DFT results

According to PBEsol, full-Heusler CrCo2Al (under biaxial strain of +2.4% in the (001) plane, other dimensions fixed) (remark: doubtful) has an E_strained − E_unstrained of 17.95 meV per atom. At the PBEsol level, α-trimanganese tetraoxide (+2% (100) biaxial strain) (remark: not the ground state; doubtful) shows an E_strained − E_unstrained of 6.112 meV per atom. According to PBE+D3(BJ), WZrS3Se (P3m1) (+1.2% biaxial strain in the (0001) plane) has an E_strained − E_unstrained of 3.823 meV per atom and an avg. in-plane stress (+ = tension) of 2.566 GPa. According to PET-OMat-S (machine-learned potential), Pt2PdNiSi4 (Pm) (under biaxial strain of -1.5% in the (010) plane, other dimensions fixed) has an E_strained − E_unstrained of 7.344 meV per atom and an avg. in-plane stress (+ = tension) of -5.651 GPa. At the r²SCAN+D3(BJ) level, Cd3Br4Cl2 (P-1) (-1.2% biaxial strain in the (100) plane) shows an E_strained − E_unstrained of 1.967 meV per atom and an avg. in-plane stress (+ = tension) of -0.807 GPa. According to PET-OMat-S (machine-learned potential), a sheet of lead(II) chloride (PbCl2) (in-plane strain: +3%, biaxial) has an E_strained − E_unstrained of 6.618 meV per atom and a mean in-plane stress (σxx + σyy)/2 (negative in compression) of 0.608 N/m. At the PET-OMAD-S (machine-learned potential) level, MgZnSSe (P3m1) (+3% (0001) biaxial strain) shows an E_strained − E_unstrained of 12.09 meV per atom and an avg. in-plane stress (+ = tension) of 2.725 GPa. At the LDA level, Ta3NbC4 (R-3m) (-1.5% biaxial strain in the (0001) plane) (remark: doubtful) shows an E_strained − E_unstrained of 10.06 meV per atom.